rhombohedral Ca3SiO5 in R3m, +1% uniaxial strain along [0001], other dimensions held / DFT (PBEsol) / static permittivity 10.5
As2BeCsK2Rb in R3m / DFT (PBEsol) (remark: doubtful) / static permittivity 8.9
Br2HgO2Sr2 in C2/m / DFT (PBEsol) / static permittivity 11.3
strontium zincate in R-3m, +1% equibiaxial strain in (10-10) / DFT (r2SCAN) / static permittivity 6.7
Na3TeF in Pm-3m / DFT (LDA) / static permittivity 9.7
InMg2N4P in Pmn2_1 / r2SCAN+D4 / static permittivity 9.0
AcF6Sc in R-3m, 8 GPa / DFT (PBEsol) / static permittivity 16.3
CdCl6KSb in P312 / DFT (r2SCAN) / static permittivity 12.3
AsClI2Mg3 in Pm / DFT (PBEsol) / static permittivity 7.3
CdBe2S2Se in Imm2, +1.6% uniaxial strain along [100], other dimensions held / DFT (r2SCAN) / static permittivity 9.0
hafnium zirconate in Pc, +1% equibiaxial strain in (001) / DFT (PBEsol) / static permittivity 25.3 [measured: Hf0.5Zr0.5O2 (alloy, mixed orthorhombic/tetragonal): static permittivity = 61 (298 K, 10 nm ALD film, oxygen-deficient (0.1 s ozone dose), 1 kHz, zero bias, small-signal capacitance)]
BaO4Sr in Cmmm, +1% equibiaxial strain in (100) / DFT (r2SCAN) (remark: doubtful: two programs disagree under PBEsol) / static permittivity 20.4
Br2ClInSr in P2_1/m, +2.4% equibiaxial strain in (001) / DFT (PBEsol) / static permittivity 12.5
BeSeTe4Zn4 in Imm2, +1% equibiaxial strain in (100) / DFT (PBEsol) (remark: doubtful) / static permittivity 11.0
Mo3O12W in Cm, (001) in-plane biaxial strain of +2.4%, no out-of-plane cell relaxation / DFT (PBEsol) / static permittivity 13.7
CdS2SeZn2 in Cmc2_1 / DFT (r2SCAN) / static permittivity 9.2